Q: What does transition-state theory on r2SCAN+rVV10 with PBEsol's prefactor give for the Mn monomer at an A step (square microfacet) on Pd(111) (remark: this method missed its lab check on barriers; the slab's magnetism may be an artefact; the prefactor is assumed, and may be tenfold off)?
A: The interlayer mass-transport rate per path, exchange mechanism, downward, at 25 °C is 1.4e+07 s⁻¹, the interlayer mass-transport rate per path, exchange mechanism, downward, at 100 °C is 1.6e+08 s⁻¹, the interlayer mass-transport rate per path, exchange mechanism, downward, at 250 °C is 2.5e+09 s⁻¹ and the interlayer mass-transport rate per path, exchange mechanism, downward, at 400 °C is 1.1e+10 s⁻¹.